## chlorinated monoclinic HfO2(-111), with 2.3 terminal Cl and 6.9 bridging Cl per nm², surface Hf atom (bonded to 6 O and Cl; 2.9 Å below the surface's top heavy atom; one of 3 alike)
r²SCAN ΔSCF on r²SCAN+rVV10 geometries results
remark: its lab check passed, but had no case like this; less sure for a transition metal in a compound
hafnium 4f7/2 core-electron binding energy shift (ΔCEBE) from the same level in the substrate: 0.21 eV
Hf 4f7/2 core-level shift excluding final-state screening, relative to the same line of the substrate: 0.20 eV
final-state relaxation term in BE(Hf 4f7/2) − BE(substrate Hf 4f7/2): 0.01 eV